Calculated properties

With DFT-PBE, we obtain for the (11-20) facet of hexagonal NbW2CN2 (space group P-6m2, No. 187) (film 4.3 angstroms in thickness) a N(E) within ~0.2 eV of E_F of 0.709 states/eV per atom.
With HSE06@PBE, we obtain for the (100) surface of LiSiNO (space group Pca21) (7.8 Å film) a theoretical smallest direct gap of 5.012 eV.